DFT results

Calculations on the recoil ejection of H from the surface of dimerized Si(100) (2×1) precovered with one H per dimer atom and loaded with an additional 5.1 HCl per nm² (1.18 nm² slab at 0 K, H launched along the outward normal from 1.55 Å below the top atom, 1 bond to substrate Si) with r2SCAN molecular dynamics (remark: not checked against measurements) yield an estimated final outward KE of ejected H following a recoil of 4.123 eV of 0.02 eV, an estimated final outward KE of ejected H following a recoil of 4.35 eV of 0.15 eV and an estimated final outward KE of ejected H following a recoil of 5.628 eV of 1.55 eV.